First-principles data

formula, space group, case, functional, remark, result
amorphous indium-zinc oxide (1:5 In:Zn), -, "Zn atom (bonded to 4 O; 2.31 Å from the defect) at an O vacancy (charge 0; the missing O was bonded to 1 In and 4 Zn; nearest metals Zn at 1.7 Å, Zn at 1.7 Å, In at 2.3 Å, Zn at 2.3 Å and Zn at 2.4 Å)", HSE06 on r²SCAN geometries, such values missed their lab check; a learned potential made the glass; it may ionize in a larger cell, C_Q (e²qQ/h) of ⁶⁷Zn 20.2 MHz
isolated neutral V–Cu diatomic system, -, "lowest-energy state found, with respect to the isolated atoms", scalar-relativistic r²SCAN, not checked against measurements; r2SCAN's free V atom has a configuration that isn't the lowest in CCSD(T), interaction energy at a separation of 0.8 Å 192.6 eV; interaction energy at a separation of 0.9 Å 117.5 eV; interaction energy at a separation of 1 Å 71.95 eV; interaction energy at a separation of 1.1 Å 43.84 eV; interaction energy at a separation of 1.2 Å 26.61 eV; interaction energy at a separation of 1.3 Å 16.11 eV
tantalum, Im-3m, Sn substituting for Ta at the unstable stacking fault for 1/2[1-11] slip on (110), r2SCAN, not checked against measurements, "segregation energy at the site closest to the fault plane (negative = bound) -0.050 eV; change in fault energy per 1% of sites, estimated for a dilute random solid solution 8.0 mJ/m²"
"La-substituted Al0.67Sc0.33N in the layered hexagonal phase, kept flat, with La at 16.7% cation-site occupancy", -, "lattice-matched in plane to wurtzite (0001), biaxially strained by 0%, one SQS supercell (Al24Sc16La8N48)", HSE06 on r²SCAN+rVV10 geometries, this method missed its lab check, calculated E_gap (counting any defect levels) 2.17 eV
HfSiO4 (amorphous), -, "reaction Hf-O + H2 → Hf-H + H-O of one molecule with one Hf-O bond, attack at the Hf of one HfO6 unit, on a typical 2.24 Å bond whose leaving O is linked to 1 Si and 2 Hf at 104° and 127° to it", transition-state theory on r²SCAN+rVV10, not checked against measurements; a learned potential made the glass; the search is unsure in glasses with a metal; the attacked bond doesn't fully break; no tunnelling or back reaction, "log₁₀ k (k in s⁻¹, from the reactant complex, 400 °C) -5.4; base-10 logarithm of the per-bond reaction rate in s⁻¹ under equilibrium with the gas phase (p = 1 bar, T = 400 °C) -9.9; log₁₀ k (k in s⁻¹, from the reactant complex, 900 °C) 1.4; base-10 logarithm of the per-bond reaction rate in s⁻¹ under equilibrium with the gas phase (p = 1 bar, T = 900 °C) -3.0"
pristine molybdenum (110) substrate, -, "F atom (bonded to H, and to Mo of the surface) of intact adsorbed HF, surface concentration Γ = 0.89 nm⁻²", r²SCAN on r²SCAN+rVV10 geometries, "at best metastable, as a reacted form is lower", "F Bader charge (ground state) -0.84 e; QTAIM charge of F in the presence of the core hole, including the hole's charge -0.20 e; increase in the adsorbate's Bader electron population with the core hole (an overestimate of the charge transfer) 0.66"
hexagonal lanthanum oxide, P-3m1, "substitutional Ti on the La site (Ti_La), energetically preferred configuration in each charge state", DD-r²SCAN, not checked against measurements, relaxation volume in charge state 0 -4.2 Å^3
Ru(tmm) adsorbed on Ru/Si-terminated CsCl-type RuSi(110), -, tmm: trimethylenemethane, r²SCAN+rVV10//rev-vdW-DF2, the same calculation in rev-vdW-DF2 missed its lab check, "formation energy (reference species: Ru(s), CH4(g), H2(g)) 4.80 eV"
*AlH(CH3)2 → *Al(CH3)2 + *H on the Al/Ni-terminated NiAl(110) facet, -, -, harmonic transition-state theory on RPBE//rev-vdW-DF2, -, log10 of the rate constant of the forward reaction in s⁻¹ at 200 °C 13.0; log10 of the rate constant of the forward reaction in s⁻¹ at 300 °C 13.1; log10 of the rate constant of the forward reaction in s⁻¹ at 400 °C 13.1; log10 of the backward rate constant in site⁻¹ s⁻¹ at 300 °C and unit coverages 11.6; log10 of the reactive sticking probability at 300 °C 0.0
ion-pair production in the gas phase (e + RhF4 → RhF3⁺ + F⁻ + e), -, -, CCSD(T)//ωB97X-D3(BJ), not checked against measurements; a ground state's spin is unsure, minimum energy thermochemically required for the reaction at 0 K 10.90 eV
the 180° domain wall on (100) in polar orthorhombic (Pca21) HfO2, -, "with the tetragonal pattern reversed and the polar layers in register, strained across the polar axis by +3% along a and 0% along b", r²SCAN+rVV10, not checked against measurements, "domain-wall energy 328.1 mJ/m²; domain-wall migration barrier for a one-step move of the whole wall, oxygen crossing the cation plane 27.1 mJ/m²; field that removes the barrier for the whole wall to move at 0 K (with oxygen crossing the cation plane) 2.5 MV/cm; ΔP_wall, oxygen crossing the cation plane 142.9 μC cm⁻²; domain-wall expansion (wall-normal) -10 pm"
clean (100)-oriented TiN surface, -, "reaction Ru(tmm)(CO)3 → Ru(tmm)(CO)2* + CO* (Ru(tmm)(CO)3 = tricarbonyl(trimethylenemethane)ruthenium) at a full inhibitor layer of trichloro(propyl)silane (bound by Si(nPr)Cl3 → SiC3H7Cl2* + Cl*; 1.7 per nm²), less one molecule per cell,, A = 1.78 nm² per cell", optB88-vdW//r²SCAN+rVV10, not checked against measurements; its electronic state is in doubt, "reaction energy to the adsorbed products, relative to the separated reactants -0.90 eV"
AlH2(acac) surface species on the (0001) facet of Ru, -, acac: acetylacetonate, rev-vdW-DF2, -, adsorption-induced change in zero-point energy 0 eV; q_Bader(ads) 0.49 e; change in work function due to adsorption of one adsorbate per 1.02 nm² -1.82 eV; largest harmonic frequency of the adsorbed species 3122 1/cm
α-cristobalite-type SiO2(101) with a surface fluorine concentration of 4.9 × 10¹⁸ atoms m⁻², -, "C atom (bonded to 3 H and Al; one of 2 alike) of intact adsorbed AlMe2Cl, surface concentration Γ = 0.61 nm⁻²", r²SCAN ΔSCF on r²SCAN+rVV10 geometries, "its lab check passed, but had no case like this", "C 1s core-level binding energy (CLBE, from the surface's pre-adsorption vacuum level, aligned to one measured peak) 289.09 eV"
Y/Nb co-doped tetragonal HfO2 (P42/nmc) with 12.5% Y and 12.5% Nb on the cation sites, -, "fully relaxed Hf24Y4Nb4O64 supercell, one special quasi-random structure", LDA, the same calculation in r2SCAN+rVV10 missed its lab check, "mean static relative permittivity at constant strain 35.4; lowest principal static dielectric constant at constant strain 24.1; intermediate principal value of the clamped static dielectric tensor 38.3; largest principal low-frequency dielectric constant, clamped (fixed strain) 43.8"
a-InGaZnO4, -, "O atom (of a hydroxyl; neighbours Ga at 1.86 Å (which has 5 O), In at 2.17 Å (6 O); H at 1.035 Å; 1.03 Å from the defect) at interstitial H (charge +1; as a hydroxyl; nearest metals Ga at 2.3 Å, Zn at 2.6 Å, In at 2.8 Å, In at 2.9 Å and In at 3.0 Å), 1 eV broadening applied, energy calibrant: measured ZnO peak", r²SCAN with half a core hole, not checked against measurements; a learned potential made the glass; includes a lasting rearrangement of the glass, O K-edge absorption cross section at the 1st of 2 peaks 0.85 Mb; oxygen K-edge photoabsorption cross section at peak 2 of 2 1.89 Mb
GeH2I + I⁺ + 2e⁻ channel in the electron ionization of gas-phase GeH2I2, -, -, ωB97M-V//ωB97X-D3(BJ), not checked against measurements, minimum energy thermochemically required for the reaction at 0 K 12.94 eV
gas-phase protolysis MoO2Br2 + HN(CH3)2 → MoO2(N(CH3)2)Br + HBr, -, -, PBE0-D3(BJ)//ωB97X-D3(BJ), the same calculation in ωB97M-V missed its lab check on transition metals' reaction enthalpies, H(products) − H(reactants) at 298 K 13.1 kJ mol⁻¹
gas-phase ion-pair process e⁻ + H3PO4 → PO(OH)2⁺ + OH⁻ + e⁻, -, parent molecule: phosphoric acid, ωB97M-V//ωB97X-D3(BJ), not checked against measurements, minimum energy thermochemically required for the reaction at 0 K 11.48 eV
an isolated pair of neutral H and Ge atoms, -, "lowest electronic state found, relative to the separate atoms", scalar-relativistic ωB97M-V, not checked against measurements, interaction energy at a separation of 0.6 Å 43.24 eV; interaction energy at a separation of 0.7 Å 25.74 eV; interaction energy at a separation of 0.8 Å 14.80 eV; interaction energy at a separation of 0.9 Å 7.855 eV; interaction energy at a separation of 1 Å 3.439 eV; interaction energy at a separation of 1.1 Å 0.662 eV
bare Cu(111), -, "reaction TaCl5 → TaCl4* + Cl* at a full inhibitor layer of aniline (bound by aniline → C6H6N* + ½ H2; 5.4 per nm²), less one molecule per cell,, 1.48 nm² cell, gas at 10 Pa", transition-state theory on rev-vdW-DF2//r²SCAN+rVV10, "not checked against measurements; from a constrained structure, not a true saddle; the top may be a constrained point on the way into the layer; with estimated vibrations", "log10 of the first-order rate constant for reaction of the adsorbed species, in s⁻¹, at 400 °C -4.1"
a-Ga2O3, -, "O atom (bonded to 3 Ga at 1.86 to 1.96 Å) (the lower in coupling of 2 such), quenched structure 3, no defects", r²SCAN with semicore states, such values missed their lab check; a learned potential made the glass, ¹⁷O quadrupole coupling constant (C_Q) 4.95 MHz
reaction TiCpCl3(g) + 12 Al(CH3)2Cl(g) + 5 H2(g) → Al3Ti(s) + 6 Al(CH3)Cl2(g) + 3 AlCl(g) + 23 CH3(g), -, -, r²SCAN+rVV10//rev-vdW-DF2, "this method missed its lab check, putting depositions too far uphill", ΔE_elec of reaction 40.94 eV; ΔG at 200 °C with each gas at 1 bar 29.98 eV; ΔG at 300 °C with each gas at 1 bar 27.99 eV; ΔG at 400 °C with each gas at 1 bar 26.03 eV
bulk GaF3, R-3c, "etch reaction GaF3(s) + H(Me2amd)(g) → GaF2(Me2amd)(g) + HF(g) (Me2amd = N,N'-dimethylacetamidinate)", HSE06-D3(BJ)//r²SCAN+rVV10, only r2SCAN+rVV10 has a lab check's verdict, net reaction energy per atom removed 1.76 eV
clean cubic TaN(100) in a distorted geometry, -, "F atom (in CF2; bonded to C; one of 2 alike) of reacted CF4 (split into CF2 (on Ta) and 2 × F (on Ta)), surface concentration Γ = 0.65 nm⁻²", PBEsol ΔSCF on r²SCAN+rVV10 geometries, "not checked against measurements; the thin slab distorts; the surface is metastable, as it has a lower form; the slab is probably too thin, so it may be 0.4 eV off; other products may be lower", F 1s CLS vs. C-bonded F in gas-phase CF4 (WF of the adsorbate-free surface added) -5.05 eV
reaction IrCp(CO)2* + H* → Ir(CO)2* + CpH* on Ir(211), -, -, RPBE//rev-vdW-DF2, this method puts whole depositions too far uphill; a pose with a barely broken bond is lower, reaction energy with each species adsorbed separately -0.92 eV
gas-phase reaction HfCl3(OiPr) → HfHCl3 + Me2CO, -, -, r²SCAN-D4//ωB97M-V, not checked against measurements; the saddle lies below the separated products, "enthalpy of activation, ΔH‡, at T = 298 K for one step 183.8 kJ mol⁻¹"
"V_O defect in amorphous In-Ga-Zn oxide, In/Ga/Zn = 2/1/2", -, "structure 7, 161 atoms per cell", HSE06 (relaxed in HSE06) + transition-state theory with r²SCAN prefactors, a learned potential made the glass; not checked against measurements; the highest saddle's energy is only estimated, "log D (base 10, D in cm²/s) for the +2 charge state at 100 °C -19.0; log D (base 10, D in cm²/s) for the +2 charge state at 200 °C -15.1; log D (base 10, D in cm²/s) for the +2 charge state at 300 °C -12.6; log D (base 10, D in cm²/s) for the +2 charge state at 400 °C -10.9"
Ge–H bond rupture in aqueous medium with F⁻ as the etching species (SiGe represented by the cluster Ge(SiH3)2(OH)–H), -, "microsolvated by 3 extra waters, 1 mol/L etchant, associative route", LC-ωPBE-D3(BJ)/SMD//B3LYP-D4, this method missed its lab check, complexation free energy at 25 °C (reactant complex minus separated reactants) 28.2 kJ mol⁻¹; ΔG of the adduct intermediate with respect to the separate reactants at 25 °C 49.5 kJ mol⁻¹; ΔG‡ of TS2 measured from the separated reactants at 25 °C (Ge–H scission and 2 H transfers) 153.4 kJ mol⁻¹; G(product complex) − G(separated reactants) at 25 °C 38.7 kJ mol⁻¹
H interstitial in 2:3:1 (In:Ga:Zn) amorphous In-Ga-Zn oxide, -, "Fermi energy at EC, chemical potential set by ½H2", HSE06, "a learned potential made the glass; the activation energy is too high, to judge by measurements", "standard deviation across samples of the minimum formation energy plus long-range diffusion barrier, charge +1 0.13 eV"
gas-phase reaction Mo(EtCp)(CO)2(NO) → Mo(CO)2(NO) + EtCp, -, -, a collision-limit estimate on r²SCAN-D4//PBE0-D3(BJ), not checked against measurements, log10 of an upper bound on the high-pressure rate constant in s⁻¹ at 200 °C -30.2; log10 of an upper bound on the high-pressure rate constant in s⁻¹ at 300 °C -21.2; log10 of an upper bound on the high-pressure rate constant in s⁻¹ at 400 °C -14.9
monoclinic zirconia, -, "vacancy on the O sublattice (V_O), charge +1, spin 1/2, on the O site with 3 Zr at a mean 2.09 Å, about C1 symmetry, nucleus: Zr with 6 O at 2.04 to 2.26 Å, 3.47 Å from the atom with the most spin", HSE06, "hardly checked against measurements for such a metal; much of the isotropic part may be the PAW potential's error; the isotropic part is numerically unsure by about 3 MHz; the orbital term is left out, and may be large; the isotropic part lacks core polarization", A(⁹¹Zr) principal value (smallest in magnitude) -12.7 MHz; ⁹¹Zr principal hyperfine coupling constant of intermediate magnitude -18.8 MHz; largest-magnitude principal value of the ⁹¹Zr hyperfine tensor -46.7 MHz